First-principles data

HSE06 hybrid DFT run on (010)-oriented GeSe2 surface [Fdd2], outermost layer a half layer of Se, subsurface Ge, from the bulk band edges finished: E_vac − E_VBM = 6.96 eV
r2SCAN meta-GGA run on zinc-blende ZnS, Pd_{i} diffusion, neutral (remark: this method missed its lab check) finished: energy barrier for migration in three dimensions = 0.38 eV
r2SCAN+rVV10 with HSE06 band edges run on hexagonal antiperovskite Ba3SbN [P63/mmc], C on N's site finished: zero-phonon line (ZPL) for hole capture at q = -1 = 0.85 eV, Franck-Condon shift dFC for capture of a hole by a center of charge -1 = 0.33 eV, avg. phonon energy (h⁺ capture at q = -1) = 32 meV, lower bound to the Huang-Rhys S factor for hole capture at a centre in charge state -1 = 10.4, classical NMP hole-capture barrier (initial charge state -1) = 0.20 eV, luminescence peak if a centre of charge -1 captures a hole radiatively = 0.52 eV
r2SCAN meta-GGA run on (001)-oriented TiBaOF4 surface [Pbcm], outermost layer a half layer of OF2, subsurface BaTiF2 finished: average surface energy of the two slab faces = 0.65 J m⁻², E − E_VBM of occupied surface states = 0.84 eV, energy separation of unfilled surface states below the conduction-band bottom = 0.11 eV, directionally averaged mean tensile surface stress f = 0.6 N/m